| Crystal | Symmetry | Case | Theory | Result |
|---|---|---|---|---|
| AuAgCd2 | #225 | at the lattice parameters of AuAgZn2 | DFT-PBEsol | bulk modulus 271 GPa |
| ordered Ga1.5Al0.5O3 | #146 | - | GFN1-xTB (tight binding) | volume 10 Å³ per atom |